Calculated properties

initially clean Si(100)-p(2×2) (asymmetric dimers) with 16.9 F/nm² added, recoil ejection of SiF3 from the surface, 4.183 eV of recoil energy imparted along the outward normal to the entire SiF₃ moiety, attached via 1 Si–Si bond with its Si lying 0.67 Å beneath the topmost atom, 1.18 nm² simulation cell, 0 K, single run by r²SCAN molecular dynamics -> kinetic energy of the SiF3 along the normal (at 16.99 fs) 3.44 eV, kinetic energy of the SiF3 along the normal (at 39.57 fs) 2.16 eV, kinetic energy of the SiF3 along the normal (at 62.45 fs) 1.23 eV, kinetic energy of the SiF3 along the normal (at 98.41 fs) 0.58 eV
Si0.5Ge0.5(100)-(2×1), with one H on each dimer atom, then modified (H replaced by F: 4.9 per nm²), recoil ejection of SiF3 from the surface, 1.22 nm² cell, 0 K, one simulation of a 4.057 eV kick along the outward normal to the whole SiF₃ unit, which is anchored by 1 Si-Ge bond and whose Si sits 0.89 Å below the top atom by r²SCAN molecular dynamics -> kinetic energy of the SiF3 along the normal (at 17.8 fs) 3.42 eV, kinetic energy of the SiF3 along the normal (at 37.3 fs) 2.45 eV, kinetic energy of the SiF3 along the normal (at 59.8 fs) 1.57 eV, kinetic energy of the SiF3 along the normal (at 91.3 fs) 0.83 eV, kinetic energy of the SiF3 along the normal (at 133.3 fs) 0.46 eV